Computed values

According to HSE06 hybrid DFT, Ge on S's site in free-standing monolayer 2H-WS2 (remark: a lower bound, as the guest's own compounds aren't counted; not checked against measurements) has a formation energy when neutral (W-rich, with Ge from diamond-structure Ge) of 2.41 eV and a formation energy when neutral (S-rich, with Ge from diamond-structure Ge) of 3.78 eV. According to ωB97M-V//ωB97X-D3(BJ), the gas-phase dissociative electron attachment e⁻ + Ir(iPr-amd)(CO) → Ir(iPr-amd)⁻ (rearranged) + CO (iPr-amd: N,N'-diisopropylacetamidinato) (remark: not checked against measurements; far from the other functionals; includes a large, rough spin-orbit shift; a ground state's spin is unsure) has a thermochemical threshold energy at 0 K of 2.23 eV.